Calculated properties

Within r2SCAN, monoclinic MoGeSi (space group C2/m, No. 12) is found to have a density of states within about 0.2 eV of the Fermi energy of 0.088 states/eV per atom, a ħω_p (directional average) of 2.208 eV and a ρ × λ (directional average) of 60.21 10⁻¹⁶ Ω m².

Within LDA, Nb4Co3Ir5 (space group P2/m) (remark: doubtful: it includes the strain energy of another functional's geometry) is found to have an energy of mixing ΔE_mix (reference states: NbCo2 and NbIr2, both in space group Fd-3m) of -81.63 meV atom⁻¹.